Calculations on the (010) surface of Ga4AlP3Sb2 (Cm) (4.0 Å film) with LDA yield a computed energy gap of 1.60 eV.